Formula & System & Theory & Remark & Stable defect charge at E$_F$ − E$_V$ = 0, with E$_V$ that of a-InGa$_3$Zn$_2$O$_8$ [e] & Charge state of lowest formation energy at the conduction band minimum of amorphous InGa$_3$Zn$_2$O$_8$ [e] \\
\hline
O-deficient site (V_O) with 2 H added, close to the a-Al$_2$O$_3$/a-InGa$_3$Zn$_2$O$_8$ interface & within non-crystalline InGa$_3$Zn$_2$O$_8$, 2.6 Å from interface no. 1 & r²SCAN & one site in one model; shallow levels aren't counted; the passivant doesn't stay bonded at the defect; includes a wider rearrangement of the stack; its depth differs with its charge & 4 & 2 \\
V_O defect in the interface region of a-HfO$_2$ on a-InGa$_3$Zn$_2$O$_8$ & at a depth of 4.0 Å in amorphous InGa$_3$Zn$_2$O$_8$ from interface 2, with 1 Ga and 3 In nearest neighbors & HISS & one site in one model; shallow levels aren't counted; includes a wider rearrangement of the stack; a lower structure may be missing & 2 & 0.00 \\